When SrHgSi in P63/mmc is calculated with GGA-PBEsol (remark: without LO-TO splitting), the maximum zone-center phonon frequency (no LO-TO splitting) is 268 cm⁻¹.
We ran GGA-PBEsol on the indium gallium aluminum nitride In₂GaAl₂N₅ in #44 and found that its direction-averaged hole mass mh (harmonic mean) is 0.369 m_0, its G_VRH is 82.13 GPa, its Young's modulus E in the Hill approximation is 212.2 GPa, its Poisson's ratio (Voigt–Reuss–Hill average) is 0.292 and its Vickers hardness (empirical model) is 12.40 GPa.
We ran GGA-PBEsol on TiV₂ intermetallic in #139 and found that its direction-averaged ρλ is 5.962 10⁻¹⁶ Ω m², its bulk resistivity × MFP, basal plane is 5.141 10⁻¹⁶ Ω m², its ρλ product along [001] is 8.765 10⁻¹⁶ Ω m², its Poisson's ratio (Voigt–Reuss–Hill average) is 0.386, its polycrystalline longitudinal elastic wave velocity vl is 5.989 km/s and its polycrystalline transverse sound velocity is 2.578 km/s.
When the magnesium zinc tin oxide MgZnSnO₄ in #74 is calculated with LDA (remark: doubtful: it includes the strain energy of another functional's geometry), the formation energy from the elements is -2.28 eV/atom.